At the MS-PBEl level, ZrPd₁₄In (P4/mmm, No. 123) shows a density of states within about 0.4 eV of the Fermi level of 1.054 states/eV per atom.

At the PBEsol level, inverse Heusler Mn₂FeGa (F-43m, No. 216) (remark: doubtful; without LO-TO splitting) shows a highest zone-center phonon of 279 cm-1.

At the r2SCAN+D3(BJ) level, a neutral vacancy on the Nb sublattice (5-fold site) in ScAlNb₂O₈ (Cm, No. 8) (36-atom cell, from the pure elements) (remark: doubtful: it includes the strain energy of another functional's geometry) shows a formation energy of 17.84 eV.

According to r²SCAN, K₆O₂ClBr (Cmmm, No. 65) has a calculated widest gap near the Fermi level of 1.459 eV and a calculated gap between filled and empty levels of 1.459 eV.

At the HSE06 level, RbIn4I5 (I4/m) shows a calculated band gap of 2.41 eV.

According to HSE06, a N dopant on an O site (next to 1 Hf and 2 V) in V₄HfTiO₁₀ (Amm2, No. 38) (1 in 30) has a lattice constant a of 10.06 Å, a lattice constant b of 3.755 Å, a lattice constant c of 9.965 Å, a mean distance from the doped site to its 3 nearest neighbours of 1.946 Å and a change in volume per atom of -0.158 %.

According to r²SCAN, a Hf dopant on a Cu site in 3R-CuCNS (1 in 8) (remark: doubtful: two programs disagree under PBEsol) has a largest spin moment on one atom of 1.027 μB.

At the r²SCAN level, the (11-20) facet of TiCoSi₄ (R-3m, No. 166) (5.4 Å film) shows a work function of 4.53 eV.